Calculations on B4GdH16K (space group P21/c, no. 14) with r2SCAN shifted to the HSE06 gap yield a n at 589 nm along the indicatrix axis 19° from the crystallographic c axis of 1.63, a refractive index at 589 nm for light polarized along b of 1.63 and a real part of the refractive index at 589 nm with the electric field 44° off the a axis of 1.66. Calculations on In2O6SnSr (space group R3, no. 146) with r2SCAN shifted to the HSE06 gap yield a n⊥c (λ = 589 nm) of 2.02 and a nc(589 nm) of 1.98. Calculations on Mg2ZnWN4 (space group I-42m) with r2SCAN shifted to the HSE06 gap yield a n⊥c (λ = 589 nm) of 2.42 and a nc(589 nm) of 2.30. Calculations on F6HgRhTl (space group P312, no. 149) with r2SCAN shifted to the HSE06 gap yield a n⊥c (λ = 589 nm) of 1.80 and a nc(589 nm) of 1.70. Calculations on Br5KPa (space group C2/c, no. 15) with r2SCAN+rVV10 shifted to the HSE06 gap yield a n at 589 nm along the indicatrix axis 16° from the crystallographic c axis of 1.75, a refractive index at 589 nm for light polarized along b of 1.80 and a real part of the refractive index at 589 nm with the electric field 40° off the a axis of 1.81. With r2SCAN shifted to the HSE06 gap, we obtain for K2LaPuO4 (space group P2/m) a refractive index at 589 nm approximately along c* of 1.85, a refractive index at 589 nm for light polarized along b of 2.02 and a real part of the refractive index at 589 nm with the electric field 6° off the a axis of 2.05. Calculations on As4Ba2PaPm (space group P2/m, no. 10) with r2SCAN+rVV10 shifted to the HSE06 gap yield a real part of the refractive index at 589 nm with the electric field 29° off the a axis of 3.39, a n at 589 nm along the indicatrix axis 47° from the crystallographic c axis of 3.26 and a refractive index at 589 nm for light polarized along b of 3.53. Calculations on Mo3Se6Te2W (space group P3m1, no. 156) with r2SCAN+rVV10 shifted to the HSE06 gap yield a n⊥c (λ = 589 nm) of 4.69 and a nc(589 nm) of 3.63. Calculations on Na2S4SiZn (space group I-4, no. 82) with r2SCAN shifted to the HSE06 gap yield a n⊥c (λ = 589 nm) of 2.15 and a nc(589 nm) of 2.10. With r2SCAN+U+rVV10 shifted to the HSE06 gap, we obtain for Cl6GaSnTi (space group C2, no. 5) a n at 589 nm along the indicatrix axis 17° from the crystallographic c axis of 2.07, a refractive index at 589 nm for light polarized along b of 2.09 and a real part of the refractive index at 589 nm with the electric field 15° off the a axis of 2.29. Calculations on K2NaLiTe2 (space group Ibam) with r2SCAN+rVV10 shifted to the HSE06 gap yield a refractive index along the a axis at 589 nm of 2.19, a refractive index at 589 nm for light polarized along b of 2.21 and a nc(589 nm) of 2.19. With r2SCAN shifted to the HSE06 gap, we obtain for Fe2MgO6S2Sr4 (space group P-4m2, no. 115) a n⊥c (λ = 589 nm) of 2.15 and a nc(589 nm) of 2.03. Calculations on Ac2BiH3 (space group C2/m, no. 12) with r2SCAN shifted to the HSE06 gap yield a refractive index at 589 nm for light polarized along b of 3.56, a real part of the refractive index at 589 nm with the electric field 5° off the a axis of 3.65 and a refractive index at 589 nm approximately along c* of 4.23. With r2SCAN shifted to the HSE06 gap, we obtain for O6Pm2U (space group Immm, no. 71) a refractive index along the a axis at 589 nm of 2.38, a refractive index at 589 nm for light polarized along b of 2.35 and a nc(589 nm) of 2.39. With r2SCAN+U shifted to the HSE06 gap, we obtain for CuNi2(PO4)2 (space group P-1) a n at 589 nm along the indicatrix axis 19° from the crystallographic c axis of 1.72, a refractive index at 589 nm for light polarized at 24° to b of 1.81 and a real part of the refractive index at 589 nm with the electric field 47° off the a axis of 1.86. Calculations on Tl2VBrCl5 (space group Imm2) with r2SCAN+U+rVV10 shifted to the HSE06 gap yield a refractive index along the a axis at 589 nm of 2.54, a refractive index at 589 nm for light polarized along b of 2.45 and a nc(589 nm) of 2.43. With r2SCAN shifted to the HSE06 gap, we obtain for Dion–Jacobson layered perovskite CsNb3O10Sr2 a n⊥c (λ = 589 nm) of 2.08 and a nc(589 nm) of 2.12. Calculations on Cs2HfBrCl5 (space group I4mm) with r2SCAN+rVV10 shifted to the HSE06 gap yield a n⊥c (λ = 589 nm) of 1.81 and a nc(589 nm) of 1.83. Calculations on Na3VSi4O11·H2O (space group P-1, no. 2) with r2SCAN+U shifted to the HSE06 gap yield a n at 589 nm along the indicatrix axis 37° from the crystallographic c axis of 1.56, a refractive index at 589 nm for light polarized at 41° to b of 1.58 and a refractive index at 589 nm for light polarized at 49° to b of 1.59. Calculations on Cs2N12Pd (space group P21/c, no. 14) with r2SCAN shifted to the HSE06 gap yield an index of refraction at 589 nm for light polarized perpendicular to the ab-plane of 1.61, a refractive index along the a axis at 589 nm of 2.15 and a refractive index at 589 nm for light polarized along b of 2.18. With r2SCAN+U shifted to the HSE06 gap, we obtain for SmMn2O5 (space group Pbam) a refractive index along the a axis at 589 nm of 2.24, a refractive index at 589 nm for light polarized along b of 2.40 and a nc(589 nm) of 2.42. Calculations on Mg2O7PV (space group Cm, no. 8) with r2SCAN shifted to the HSE06 gap yield a refractive index along the a axis at 589 nm of 1.85, a refractive index at 589 nm for light polarized along b of 1.89 and an index of refraction at 589 nm for light polarized perpendicular to the ab-plane of 1.91. With r2SCAN+U shifted to the HSE06 gap, we obtain for MgO8P2SrV (space group P-1, no. 2) a refractive index at 589 nm for light polarized at 28° to b of 1.69, a real part of the refractive index at 589 nm with the electric field 42° off the a axis of 1.70 and a n at 589 nm along the indicatrix axis 48° from the crystallographic c axis of 1.71. With r2SCAN shifted to the HSE06 gap, we obtain for F8La2Sr (space group Cm, no. 8) a n at 589 nm along the indicatrix axis 28° from the crystallographic c axis of 1.52, a real part of the refractive index at 589 nm with the electric field 13° off the a axis of 1.55 and a refractive index at 589 nm for light polarized along b of 1.56. Calculations on LiZn2Mn3O8 (space group C2/m) with r2SCAN+U shifted to the HSE06 gap yield a real part of the refractive index at 589 nm with the electric field 26° off the a axis of 2.29, a refractive index at 589 nm for light polarized along b of 2.45 and a n at 589 nm along the indicatrix axis 59° from the crystallographic c axis of 2.47. With r2SCAN shifted to the HSE06 gap, we obtain for F6RbTc (space group R-3m, no. 166) a n⊥c (λ = 589 nm) of 2.12 and a nc(589 nm) of 2.01. Calculations on NaLaTi2O6 (space group Pmn21) with r2SCAN shifted to the HSE06 gap yield a refractive index along the a axis at 589 nm of 2.35, a refractive index at 589 nm for light polarized along b of 2.35 and a nc(589 nm) of 2.33. With r2SCAN+rVV10 shifted to the HSE06 gap, we obtain for C13H14ClN3O2 (space group P21, no. 4) a n at 589 nm along the indicatrix axis 29° from the crystallographic c axis of 1.62, a real part of the refractive index at 589 nm with the electric field 38° off the a axis of 1.84 and a refractive index at 589 nm for light polarized along b of 1.89. With r2SCAN+rVV10 shifted to the HSE06 gap, we obtain for Cl7Cs3P (space group P4/mbm, no. 127) a n⊥c (λ = 589 nm) of 1.92 and a nc(589 nm) of 1.86. With r2SCAN+rVV10 shifted to the HSE06 gap, we obtain for AgCs2I6Np (space group P-3m1, no. 164) a n⊥c (λ = 589 nm) of 2.01 and a nc(589 nm) of 2.04. Calculations on AcAlNpO6 (space group P312) with r2SCAN shifted to the HSE06 gap yield a n⊥c (λ = 589 nm) of 2.07 and a nc(589 nm) of 1.97. Calculations on F6FrNiTl (space group Imma, no. 74) with r2SCAN+U shifted to the HSE06 gap yield a refractive index along the a axis at 589 nm of 1.64, a refractive index at 589 nm for light polarized along b of 1.60 and a nc(589 nm) of 1.62.